DFT results

At the r²SCAN+rVV10 level, the (210) face of thallium tin bromide TlSn₂Br₅ (No. 33) shows a surface energy of 0.25 J/m2.